Calculated properties

Crystal; Symmetry; System; Functional; Calculated VBM–CBM gap [eV]
AgGe2As3; Cc; (010) surface, 6.1 Å film; r²SCAN; 0.00
KCdBi; P4/nmm; -; r²SCAN; 0.00
Ni2Pd; #71; -; PBEsol; 0.00
PtIr5 (110) surface; #123; 3.8 Å thin film; HSE06; 0.00
GaNi6Ta; #123; -; r²SCAN; 0.00
Cu3Au-type Ir3Nb (311) surface; -; 7.0 Å thin film; SCAN+rVV10; 0.00
BiAgSrBa (110) surface; #216; 5.7 Å thin film; HSE06; 0.35
ZnMg5 (110) surface; #123; 4.5 Å thin film; HSE06; 0.00
Nb4SbSe8; #216; -; HSE06; 0.00
Pd3Se (100) surface; #63; 11.5 Å thin film; TM; 0.00
Cu2O3; Fdd2; (010) surface, 5.9 Å film; LDA+U; 0.28
Sb2STe2; #166; two-dimensional (2D) nanosheet, 1 monolayer; TM; 0.78